First-principles data

[DFT (PBE)] rhombohedral Ge2PbSn (R3m, no. 160): lowest ω_opt(Γ) (< 0 if imaginary) = 35.75 1/cm
[DFT (PBE)] cubic ReRuV2 (Fm-3m, no. 225), lattice fixed to that of Ta2ReRu: lowest ω_opt(Γ) (< 0 if imaginary) = -49.93 1/cm
[DFT (PBEsol)] ScInAlN3 (P3m1), on the lattice of ScInGaN3: lowest ω_opt(Γ) (< 0 if imaginary) = 123.7 1/cm, average ε∞ = 8.415, static refractive index n(0) averaged over directions = 2.901, optical anisotropy Δn (ne − no) = -0.014
[PET-OMat-S (machine-learned potential)] NbW2C3 (P63/mmc): lowest ω_opt(Γ) (< 0 if imaginary) = 75.03 1/cm
[PET-OMAD-S (machine-learned potential)] rhombohedral ordered ZnS0.8Se0.2 (R3m, no. 160): lowest ω_opt(Γ) (< 0 if imaginary) = 43.48 1/cm
[MACE-MPA-0+D3(BJ) (machine-learned potential)] trigonal ordered GaTe0.5Se0.5 (P-3m1, no. 164): lowest ω_opt(Γ) (< 0 if imaginary) = 22.77 1/cm
[DFT (PBE)] trigonal CdSSeZn (P3m1, no. 156), ε_biax = +2% in the (0001) plane, all other strains zero: lowest ω_opt(Γ) (< 0 if imaginary) = 49.34 1/cm
[MACE-MPA-0+D3(BJ) (machine-learned potential)] tetragonal AgOSeY (I41md, no. 109): lowest ω_opt(Γ) (< 0 if imaginary) = -199.7 1/cm
[PET-OMat-S+D3(BJ) (machine-learned potential)] rhombohedral SSb2Te2 (R3m, no. 160): lowest ω_opt(Γ) (< 0 if imaginary) = 46.70 1/cm
[PET-OMat-S (machine-learned potential)] hexagonal Ge3Hf3N8 (P-6, no. 174): lowest ω_opt(Γ) (< 0 if imaginary) = -131.9 1/cm
[PET-MAD-S 1.6 (machine-learned potential)] orthorhombic BaCaCu2Si2 (Pmm2, no. 25): lowest ω_opt(Γ) (< 0 if imaginary) = 91.82 1/cm
[GFN1-xTB (tight binding)] Ga4P3As (P-4m2), -0.8% biaxial strain in the (001) plane: lowest ω_opt(Γ) (< 0 if imaginary) = 65.14 1/cm
[PET-MAD-S 1.6 (machine-learned potential)] In2GaSb3 (P3m1): lowest ω_opt(Γ) (< 0 if imaginary) = 35.51 1/cm
[PET-MAD-S 1.6 (machine-learned potential)] tetragonal Cu2GePbS4 (I-4, no. 82): lowest ω_opt(Γ) (< 0 if imaginary) = 31.85 1/cm
[PET-OMat-S (machine-learned potential)] HgZn2SeTe2 (I-4m2): lowest ω_opt(Γ) (< 0 if imaginary) = 27.84 1/cm
[DFT-LDA] trigonal ordered AlP0.5Sb0.5 (P3m1, no. 156), lattice fixed to that of Al2AsSb: lowest ω_opt(Γ) (< 0 if imaginary) = 75.21 1/cm
[PET-OMat-S (machine-learned potential)] rhombohedral As2GdY (R-3m, no. 166): lowest ω_opt(Γ) (< 0 if imaginary) = 104.1 1/cm
[PET-MAD-S 1.6 (machine-learned potential)] SrCd2As2 (P-3m1), +1% uniaxial strain along [1-100]: lowest ω_opt(Γ) (< 0 if imaginary) = 60.94 1/cm
[PET-OMAD-S (machine-learned potential)] monoclinic Ge2Si2TaV (Cm, no. 8): lowest ω_opt(Γ) (< 0 if imaginary) = 146.5 1/cm
[PET-OMat-S (machine-learned potential)] ClCu, nanosheet: lowest ω_opt(Γ) (< 0 if imaginary) = 51.36 1/cm
[r2SCAN meta-GGA] rhombohedral NSr2 (R-3m, no. 166): lowest ω_opt(Γ) (< 0 if imaginary) = 101.6 1/cm
[DFT (PBEsol)] spinel Al2CdO4, +1.6% uniaxial deformation along [001]: lowest ω_opt(Γ) (< 0 if imaginary) = 134.8 1/cm, average ε∞ = 3.757, static refractive index n(0) averaged over directions = 1.938, optical anisotropy Δn (ne − no) = 0.010
[r2SCAN meta-GGA] tetragonal SrTiO3 (I4/mcm), -1% uniaxial strain along [001]: lowest ω_opt(Γ) (< 0 if imaginary) = -103.9 1/cm
[DFT (PBE)] monoclinic BaIP (Cc, no. 9): lowest ω_opt(Γ) (< 0 if imaginary) = 33.44 1/cm